According to r2SCAN shifted to the HSE06 gap, RbLiSi2O5 (space group P21) has an onset of direct absorption at 1 per μm of 6.94 eV, a calculated onset above band gap of 0.32 eV, an onset of direct absorption at 10 per μm of 8.57 eV, a direct absorption at 589 nm of 0.00 per μm and an efficiency of an ideal solar cell 0.5 μm thick by direct absorption of 0.0 %. At the r2SCAN+rVV10 shifted to the HSE06 gap level, C6H6N4Ni (space group Pbcn) shows a refractive index at 589 nm (along a) of 1.78, a refractive index at 589 nm (along b) of 1.83 and a refractive index at 589 nm (along c) of 1.76. According to r2SCAN+rVV10, PrPdSb2 (space group P4/nmm) has a wavelength (dip in reflectance) of 530 nm and a reflectance (dip in reflectance) of 41 %. At the r2SCAN level, ScHf2CuAu2Zn3 (space group Amm2) shows an absorption of a small sphere in water (400 to 700 nm) of 17 μm²/μm³ and an absorption of a small sphere in water (700 to 1350 nm) of 4.5 μm²/μm³. According to r2SCAN+rVV10, Rb7O2Br3 (space group I4/mmm) has a mean Bader basin volume (Rb) of 29.2 Å³, a mean Bader basin volume (O) of 19.8 Å³ and a mean Bader basin volume (Br) of 49.6 Å³. At the r2SCAN level, V5W4Rh (space group P4/mmm) shows an interband ε2 (3 eV) of 21 and an interband ε2 (5 eV) of 18. At the r2SCAN level, WPt9Zn2 (space group P4/mmm) shows a mean Bader basin volume (W) of 12.3 Å³, a mean Bader basin volume (Pt) of 16.3 Å³ and a mean Bader basin volume (Zn) of 10.0 Å³. At the r2SCAN level, MgZnAl (space group Imma) shows an absorption of a small sphere in water (400 to 700 nm) of 6.2 μm²/μm³ and an absorption of a small sphere in water (700 to 1350 nm) of 1.6 μm²/μm³.